First-principles data

| compound | symmetry | system | method | remark | result |
|---|---|---|---|---|---|
| MnGaGe (manganese gallium germanide) | P4/nmm | (100) slab, 9.9 Å thick film | LDA | - | density of states within about 0.2 eV of the Fermi energy 0.530 states/eV per atom; degree of spin polarisation around EF -18.65 %; largest local spin magnetic moment μ_spin 2.510 μ_B |
| rutile VO2(001) surface | - | 5.4 Å thick film | LDA | - | density of states within about 0.2 eV of the Fermi energy 0.662 states/eV per atom |
| ZrTiN2 | P4/mmm | (110) surface, 8.9 Å film | PBEsol | - | density of states within about 0.2 eV of the Fermi energy 0.482 states/eV per atom |
| HfTiN (hafnium titanium nitride) | Pmn21 | - | AM05 | - | density of states within about 0.2 eV of the Fermi energy 0.469 states/eV per atom |
| LuNi2B2C | I4/mmm | - | AM05 | - | density of states within about 0.2 eV of the Fermi energy 0.488 states/eV per atom |
| SrSnP (strontium tin phosphide) | P4/nmm | - | PBEsol | - | density of states within about 0.2 eV of the Fermi energy 0.266 states/eV per atom |
| ordered Ta0.5Nb0.5P(100) surface | Imm2 | 5.0 Å thick film | PBE | - | density of states within about 0.2 eV of the Fermi energy 0.952 states/eV per atom |
| WC-type NbN(11-20) surface | P-6m2 | 10.4 Å thick film | PBE | - | density of states within about 0.2 eV of the Fermi energy 0.462 states/eV per atom |
| YFe2Si2 (yttrium iron silicide) | I4/mmm | (100) slab, 3.9 Å thick film | PBEsol | doubtful | density of states within about 0.2 eV of the Fermi energy 1.403 states/eV per atom |
| Au-Cd compound Au3Cd | Pm-3m | (111) slab, 9.7 Å thick film | WC | doubtful | density of states within about 0.2 eV of the Fermi energy 0.293 states/eV per atom |
| ordered Hf0.5Ti0.5N(11-20) surface | P-6m2 | 9.1 Å thick film | PBEsol | - | density of states within about 0.2 eV of the Fermi energy 0.589 states/eV per atom |
| ZrWTe8 (zirconium tungsten telluride) | P422 | (100) slab, 19.4 Å thick film | revPBE | - | density of states within about 0.2 eV of the Fermi energy 0.518 states/eV per atom |
| Mn2AlAs (manganese aluminum arsenide) | P21 | (100) slab, 9.4 Å thick film | r2SCAN | - | density of states within about 0.2 eV of the Fermi energy 0.538 states/eV per atom; degree of spin polarisation around EF -36.84 %; largest local spin magnetic moment μ_spin 3.442 μ_B |
| TaNb2C3 (tantalum niobium carbide) | Immm | (001) slab, 19.0 Å thick film | PBEsol | - | density of states within about 0.2 eV of the Fermi energy 0.385 states/eV per atom |
| In-Sn compound In6Sn | C2/m | (110) slab, 9.7 Å thick film | r2SCAN | - | density of states within about 0.2 eV of the Fermi energy 0.389 states/eV per atom |
| ordered Hf0.5Ti0.5SSe | Pm | - | RPBE | doubtful | density of states within about 0.2 eV of the Fermi energy 0.112 states/eV per atom |